{"compound": "amorphous SiO2 surface at a coverage of 4.1 OH per nm²", "system": "Si atom (in Cl2HOSi; bonded to O and 2 Cl, and to O of the surface) of the adsorbed product of the step O-SiCl3* + H2O → O-SiCl2(OH)* + HCl (earlier: SiCl4 binds at O-H and loses Cl as HCl), coverage 0.69 per nm²", "method": "PBEsol ΔSCF on r2SCAN+rVV10 geometries", "remark": "its lab check passed, but had no case like this; one small patch, and a learned potential made the glass; the surface is metastable, as it has a lower form; the product may have lower forms", "core-level Si 2p3/2 binding energy (from the vacuum level of the adsorbate-free surface, calibrated to one measured line) [eV]": 108.84, "core-level Si 2p3/2 binding-energy shift (relative to the substrate's own line) [eV]": 0.25}
{"compound": "pristine p(2×2)-reconstructed Si(100) with buckled dimers", "system": "surface Si atom (bonded to 3 Si, and to O of the adsorbate; 0.2 Å below the adsorbate-free surface's top heavy atom) beside reacted Si(OEt)4 (split into C6H15O3Si (on Si) and C2H5O (on Si)), coverage 0.85 per nm²", "method": "HSE06 ΔSCF on r2SCAN+rVV10 geometries", "remark": "its lab check passed, but had no case like this; other products may be lower", "core-level Si 2p3/2 binding energy (from the vacuum level of the adsorbate-free surface, calibrated to one measured line) [eV]": 105.02, "core-level Si 2p3/2 binding-energy shift (relative to the substrate's own line) [eV]": 0.73}
{"compound": "clean Si-Co-Si trilayer-terminated CoSi2(111)", "system": "surface Si atom (bonded to 3 Co and 3 Si, and to C of the adsorbate; level with the adsorbate-free surface's top heavy atom) beside reacted ZnEt2 (split into C2H5Zn (on Co and Si) and C2H5 (on Si)), coverage 0.91 per nm²", "method": "RPBE ΔSCF on r2SCAN+rVV10 geometries", "remark": "its lab check passed, but had no case like this; other products may be lower", "core-level Si 2p3/2 binding energy (from the Fermi level, calibrated to one measured line) [eV]": 99.05, "core-level Si 2p3/2 binding-energy shift (relative to the substrate's own line) [eV]": -0.45}